[r2SCAN+rVV10] one Ni adatom on strained Cu(111) (εxx = εyy = +3%) (remark: this method missed its lab check on metal adatoms): adsorption energy referenced to the isolated gas-phase atom (negative if bound) = -3.104 eV
[r2SCAN+rVV10] a single Al adatom on Pt(100) (remark: this method missed its lab check on metal adatoms): adsorption energy referenced to the isolated gas-phase atom (negative if bound) = -6.467 eV
[RPBE] single W adatom on Mo(110) with Pd in a quarter of its top layer (remark: the same calculation in r2SCAN+rVV10 missed its lab check on metal adatoms; the added element's arrangement is assumed): adsorption energy referenced to the isolated gas-phase atom (negative if bound) = -6.015 eV
[r2SCAN+rVV10] single F adatom on the Ag(100) surface (remark: not checked against measurements): adsorption energy referenced to the isolated gas-phase atom (negative if bound) = -3.899 eV
[r2SCAN+rVV10] individual Mn atom on an uncovered TaC(100) substrate (remark: this method missed its lab check on metal adatoms): adsorption energy referenced to the isolated gas-phase atom (negative if bound) = -2.161 eV
[r2SCAN+rVV10] a single P adatom on Rh(100) (remark: not checked against measurements; the program warned about an electronic state): adsorption energy referenced to the isolated gas-phase atom (negative if bound) = -6.619 eV
[r2SCAN+rVV10] isolated Ta adatom on strained Ti(0001) (in-plane εxx = εyy = −3%) (remark: this method missed its lab check on metal adatoms; the clean slab's structure differs between functionals): adsorption energy referenced to the isolated gas-phase atom (negative if bound) = -6.255 eV
[DFT (PBEsol)] a single N adatom on Ir(110) (remark: not checked against measurements): adsorption energy referenced to the isolated gas-phase atom (negative if bound) = -6.272 eV